DFT results

CHC(O)O + O → CC(O)O + OH reaction with all species adsorbed on Mo(321)
functional: harmonic transition-state theory on rev-vdW-DF2
remark: this method missed its lab check on barriers
log10 k_fwd (s⁻¹ per site, unit coverages) at 200 °C: 1.9
log10 k_fwd (s⁻¹ per site, unit coverages) at 300 °C: 3.9
log10 k_fwd (s⁻¹ per site, unit coverages) at 400 °C: 5.3
base-10 logarithm of the per-site reverse rate constant in s⁻¹ at 300 °C and unit coverages: 5.5

3C-carborundum, carbon–silicon divacancy (V(C)–V(Si)), charge-state-specific ground-state geometry
functional: DFT (r2SCAN)
remark: one charge would lose its carrier to a band; not checked against measurements
acceptor ionization energy (0/-1): 1.72 eV
pressure coefficient of ε(0/-1) − EV: 0 meV/GPa
shift per unit pressure of the (0/-1) trap depth measured from the conduction band edge, EC − ET: -3 meV/GPa

reaction CF₃OCHF₂(g) + e⁻ → CF₃OCHF⁺(g) + F⁻(g) + e⁻, parent molecule: difluoromethyl trifluoromethyl ether
functional: ωB97M-V//ωB97X-D3(BJ)
remark: not checked against measurements
thermodynamic threshold energy at 0 K: 9.75 eV

rutile-phase TiO₂, (111) epilayer, strain = 50% of the pseudomorphic value on MoO₂, SG C2/c, ideal rutile axes a ≤ b
functional: PBEsol on r2SCAN+rVV10 geometries
remark: this method missed its lab check
optical dielectric constant along the a axis: 6.87
high-frequency relative permittivity ε∞ in the b direction: 6.87
high-frequency dielectric constant along c: 8.55

W(110) with adsorbed WCl₅
functional: rev-vdW-DF2
remark: some starts fell apart, so it may be short-lived
shortest bond between an W atom of the adsorbate and an W atom of the surface: 2.71 Å
smallest bond length between Cl of the adsorbate and W of the surface: 2.44 Å
longest W–Cl bond in the adsorbed species: 2.58 Å

gas-phase dissociation WF5(OEt) → WF4(OEt) + F
functional: PBE0-D3(BJ)//ωB97X-D3(BJ)
remark: not checked against measurements
ΔE_diss(0 K): 4.92 eV

clean ruthenium (0001) surface, reaction Hf(NEtMe)4 → Hf(NEtMe)3* + NEtMe* (Hf(NEtMe)4 = tetrakis(ethylmethylamido)hafnium) at a full inhibitor layer of acetylacetone (enol) (bound by Hacac → C5H7O2* + ½ H2; 2.5 per nm²), less one molecule per cell,, 1.57 nm² of surface per supercell
functional: optB88-vdW//r2SCAN+rVV10
remark: not checked against measurements; other bonds change too
ΔE_rxn (separated reactants → adsorbed products): -0.67 eV

ZnO (wurtzite), Mg content 41.7% of cation sites, 0 GPa, Zn₂₈Mg₂₀O₄₈ quasirandom supercell, single configuration
functional: DFT (LDA)
remark: the same calculation in r2SCAN+rVV10 missed its lab check
basal-plane high-frequency permittivity ε∞,11, 3 ∥ c: 3.84
high-frequency dielectric constant parallel to the c axis: 3.92

(111)-oriented CaF₂ surface, ligand transfer F* + Si(CH3)4 → CH3* + SiF(CH3)3, which hands CH3 to a top Ca atom (originally bonded to 7 F), periodic surface cell, 1.52 nm² in area
functional: r2SCAN+rVV10
zero-point vibrational energy correction to the barrier from the adsorbed state: -0.05 eV
zero-point energy correction to the transition-state energy, relative to the separated reactants: -0.05 eV
ZPE correction to the adsorption energy before reaction: 0.01 eV
ΔZPE of reaction (separated reactants → separated products): -0.08 eV

AsH₃ adsorbate on the clean (111) surface of rhodium, 1.01 intact molecules per nm²
functional: vdW-DF2
remark: the same calculation in r2SCAN+rVV10 missed its lab check; at best metastable, as a reacted form is lower in r2SCAN+rVV10
E_slab+ads − E_slab − E_ads,free: -0.82 eV

silicon solute at the Σ7 CSL symmetric tilt boundary (321)[-111] in fcc iridium, 1 solute atom per 0.83 nm²
functional: DFT (r2SCAN)
remark: not checked against measurements
surface segregation energy from a substitutional site in bulk Ir, solute at its most stable site on either fracture surface (negative if bound): -2.03 eV

attack of HF₂⁻, accompanied by NH₄⁺, that cleaves the Si–O bond of Si(OSiH₃)₃-OH (a molecular model of SiO₂) in water, associative mechanism, 3 additional explicit waters, preformed etchant complex at 1 mol/L
functional: PBE0-D3(BJ)/SMD//B3LYP-D4
remark: this method missed its lab check; the change with temperature is unreliable
log10 of the reaction rate per bond in 1/s from the Eyring equation at 80 °C with the preassociated etchant complex at 1 M: 3.0